compound  case  method  remark  reaction energy ΔE for taking up the ligand [eV]
amorphous Al₂O₃ with 7.2 F/nm²  reaction Al(NMe2)* + F* + Ga(NMe2)3(g) → Al(NMe2)2* + GaF(NMe2)2(g) at a top Al atom (originally bonded to 2 O and 2 F), cell area 1.11 nm²  rev-vdW-DF2//r²SCAN+rVV10  not checked against measurements; a state may be metastable; one patch of a glass that a learned potential made; the surface is metastable, as it has a lower form  0.37
α-AlF₃ (011̄2) surface with one additional AlF₃ unit on it  reaction Al(SCH3)2* + F* + CH3SH(g) → Al(SCH3)3* + HF(g) at the added Al atom (originally bonded to 5 F), cell area 1.92 nm²  ωB97M-V//r²SCAN+rVV10  not checked against measurements  0.85